Computed values

compound	space group	case	theory	calculated E_gap [eV]
Ag2TeCl6	R-3	biaxial ε∥ = +1%, (11-20) plane	LC-ωPBE	8.09
MgTiN2	I-42d	-	MS1	2.60